Simulation summary

| Crystal | Symmetry | Case | Theory | Remark | Result |
|---|---|---|---|---|---|
| PbTl$_2$GeTe$_2$ | R3m | - | DFT (LDA) | - | density of states within about 0.2 eV of the Fermi level 0.118 states/eV per atom |
| TaTi(110) surface | Pm$\bar{3}$m | 9.3 Å film | rev-vdW-DF2 | - | density of states within about 0.2 eV of the Fermi level 1.675 states/eV per atom |
| tantalum phosphide (TaP) | P$\bar{6}$m2 | under -1.2% of biaxial strain in the (0001) plane | DFT-PBE | - | lattice constant a 3.281 Å; lattice constant c 3.367 Å |
| monoclinic sodium hydroxide(010) surface | - | 8.4 Å film | HSE06@PBE | - | electron affinity 1.4 eV |
| monoclinic GeBiSbTe4 | No. 10 | nanosheet, N = 2 layers | DFT (LDA) | - | ionization potential 4.9 eV |
| CuPt | P4/mmm | - | DFT (LDA) | - | computed band gap 0.0 eV |
| FeCoNi(100) surface | C2/m | 11.9 Å film | DFT (LDA) | - | surface energy 2.5 J/m² |
| ZrSi2 | Cmcm | (001) surface, 9.2 Å film | DFT-r2SCAN | doubtful: it includes the strain energy of another functional's geometry | surface energy 1.6 J/m² |
| tungsten ditelluride (WTe$_2$) | - | free-standing 2D crystal | WC | - | computed band gap 1.2 eV |
| CeRu2Si2 | I4/mmm | - | DFT-PBE | doubtful: it includes the strain energy of another functional's geometry | formation energy -0.8 eV per atom |
| L21 FeCo$_2$Ge(110) surface | - | 6.1 Å film | DFT-PBE | doubtful | density of states within about 0.2 eV of the Fermi level 0.735 states/eV per atom; spin polarisation near the Fermi level -31.63 % |
| c-boron phosphide(110) surface | - | 11.3 Å film | DFT-PBE | - | surface energy 2.0 J/m² |